- hexagonal InPd2Au3 (P-6m2, #187): PBEsol DOS within ~0.2 eV of E_F 0.411 states/eV per atom, G_H 34.34 GPa, Hill Young's modulus E_H 95.93 GPa, C11 173.3 GPa, C12 133.3 GPa, C13 134.2 GPa
- cubic MoCo (Pm-3m, #221): SCAN (remark: not the ground state) volume per atom 13.4 Å³/atom
- orthorhombic Sr2OIBr (Ima2, #46), (100)-plane biaxial strain: +1.5%, cell clamped out of plane: PBEsol static ε_r 12.4
- trigonal NbBrCl (P3m1, #156): r2SCAN+D3(BJ) (remark: doubtful: the cells may be in different spin or electronic states, so their differences needn't come from the stated change) formation energy from the elements -1.10 eV atom⁻¹
- orthorhombic Ir2SrB2 (Fddd, #70): r2SCAN total EPC strength λ 0.188, electron mean free path (EMFP) at 300 K 12.49 nm
- monoclinic NKN (KNaNb2O6) (Pm, #6), -0.75% equibiaxial strain in (001): PBEsol static ε_r 77.2 [experiment: K0.5Na0.5NbO3 (alloy, Amm2): static permittivity 412 (single crystal, flux grown)]
- monoclinic Cd2SrRb2O4 (C2/m, #12), at the lattice parameters of Rb2BaCd2O4: DSH computed bandgap 3.94 eV
- tetragonal BaNa2SiS4 (I-42m, #121): mBEEF electron effective mass m* 0.51 m0
- monoclinic TaLuS4 (C2/c, #15), uniaxial strain ∥ [001]: +0.5%: PET-MAD-S 1.6 (machine-learned potential) (remark: without LO-TO splitting) highest optical phonon frequency at Γ 441 cm^-1
- trigonal Mo2W3NbC3 (P3m1, #156): PBEsol volume per atom 12.5 Å³/atom
- orthorhombic Cd3Mg2S4Se (Imm2, #44): HSEsol computed bandgap 2.49 eV
- BaCdO2 (P3121), on the lattice of BaZnO2: PBEsol (remark: without LO-TO splitting) highest optical phonon frequency at Γ 671 cm^-1